First-principles data

Within transition-state theory on rev-vdW-DF2//r²SCAN+rVV10, the reaction HfCl4 → HfCl3* + Cl* on a-SiO2 in the dried state (surface concentration of free OH: 1.4/nm²) with Si sites that are strained and exposed (1.45 nm² cell, gas at 10 Pa) (remark: this method missed its lab check on sticking probabilities; one patch of a glass that a learned potential made; other bonds change too; the slab has a lower form; with estimated vibrations) is found to have a log10 of the net rate per site in s⁻¹ at 150 °C, for this reaction in the absence of competing ones of -3.4, a log10 of the net rate per site in s⁻¹ at 250 °C, for this reaction in the absence of competing ones of -1.3, a log10 of the net rate per site in s⁻¹ at 350 °C, for this reaction in the absence of competing ones of -1.1 and a log10 of the net rate per site in s⁻¹ at 450 °C, for this reaction in the absence of competing ones of -1.0. Within transition-state theory on optB88-vdW//r²SCAN+rVV10, the reaction MoCp2H2 → MoH(C5H5)2* + H* (MoCp2H2 = bis(cyclopentadienyl)dihydridomolybdenum) on a-HfO2 (6.7 OH/nm²) (1.19 nm² cell, gas at 10 Pa) (remark: r2SCAN+rVV10 missed its lab check on sticking probabilities; from a constrained structure, not a true saddle; one patch of a glass that a learned potential made; the product can fall back, so it assumes a further step that takes 1 s; with estimated vibrations) is found to have a log10 of the net rate per site in s⁻¹ at 150 °C, for this reaction in the absence of competing ones of -18.8, a log10 of the net rate per site in s⁻¹ at 250 °C, for this reaction in the absence of competing ones of -16.0, a log10 of the net rate per site in s⁻¹ at 350 °C, for this reaction in the absence of competing ones of -15.7 and a log10 of the net rate per site in s⁻¹ at 450 °C, for this reaction in the absence of competing ones of -15.5. The reaction HfCp(OMe)3 → Hf(C5H5)(OMe)2* + OMe* (HfCp(OMe)3 = (cyclopentadienyl)trimethoxohafnium) at a full inhibitor layer of butanethiol (bound by BuSH → C4H9S* + ½ H2; 6.1 per nm²), less one molecule per cell, on bare W(110) surface (1.48 nm² cell, gas at 10 Pa) was studied in transition-state theory on rev-vdW-DF2//r²SCAN+rVV10 (remark: not checked against measurements; from a constrained structure, not a true saddle; the final products' energy is unknown; the inhibitors move aside, over an unknown barrier; the reference layer relaxed to a lower form; with estimated vibrations), where its log10 of the net rate per site in s⁻¹ at 150 °C, for this reaction in the absence of competing ones equals -48.4, its log10 of the net rate per site in s⁻¹ at 250 °C, for this reaction in the absence of competing ones equals -40.4 and its log10 of the net rate per site in s⁻¹ at 350 °C, for this reaction in the absence of competing ones equals -34.9. The reaction Ru(tmm)(CO)3 → Ru(tmm)(CO)2* + CO* (Ru(tmm)(CO)3 = tricarbonyl(trimethylenemethane)ruthenium) at a full inhibitor layer of (dimethylamino)dimethyl(octyl)silane (bound by SiMe2(nOct)(NMe2) → SiC12H28N* + ½ H2; 1.1 per nm²) on bare TiN(100) (1.78 nm² cell, gas at 10 Pa) was studied in transition-state theory on rev-vdW-DF2//r²SCAN+rVV10 (remark: not checked against measurements; from a constrained structure, not a true saddle; other bonds change too; the product can fall back, so it assumes a further step that takes 1 s; the top may be a constrained point on the way into the layer; with estimated vibrations), where its log10 of the net rate per site in s⁻¹ at 150 °C, for this reaction in the absence of competing ones equals -10.3, its log10 of the net rate per site in s⁻¹ at 250 °C, for this reaction in the absence of competing ones equals -10.4 and its log10 of the net rate per site in s⁻¹ at 350 °C, for this reaction in the absence of competing ones equals -10.9. The reaction Ru(PhEt)(Et-chd) → Ru(PhEt)* + Et-chd* (Ru(PhEt)(Et-chd) = (1-ethyl-1,4-cyclohexadiene)(ethylbenzene)ruthenium) at a full inhibitor layer of acetylacetone (enol) (bound by Hacac → C5H7O2* + ½ H2; 2.7 per nm²) on bare Cu(111) surface (1.48 nm² cell, gas at 10 Pa) was studied in transition-state theory on rev-vdW-DF2//r²SCAN+rVV10 (remark: not checked against measurements; a by-product's leaving isn't counted; a spectator ligand has slipped on or left its metal; an unconfirmed saddle; the inhibitors move aside, over an unknown barrier; with estimated vibrations), where its log10 of the net rate per site in s⁻¹ at 150 °C, for this reaction in the absence of competing ones equals -24.9, its log10 of the net rate per site in s⁻¹ at 250 °C, for this reaction in the absence of competing ones equals -20.1 and its log10 of the net rate per site in s⁻¹ at 350 °C, for this reaction in the absence of competing ones equals -16.7. Within transition-state theory on r²SCAN+rVV10, the reaction [C6H5O]* + Hf(NMe2)4 → NMe2* + [C6H5O]Hf(NMe2)3* (Hf(NMe2)4 = tetrakis(dimethylamido)hafnium) at a full inhibitor layer of phenol (bound by phenol → C6H5O* + ½ H2; 2.5 per nm²) on bare Ru(0001) surface (1.57 nm² cell, gas at 10 Pa) (remark: not checked against measurements; an unconfirmed saddle; the product can fall back, so it assumes a further step that takes 1 s; with estimated vibrations) is found to have a log10 of the net rate per site in s⁻¹ at 150 °C, for this reaction in the absence of competing ones of -13.6, a log10 of the net rate per site in s⁻¹ at 250 °C, for this reaction in the absence of competing ones of -13.5 and a log10 of the net rate per site in s⁻¹ at 350 °C, for this reaction in the absence of competing ones of -14.5.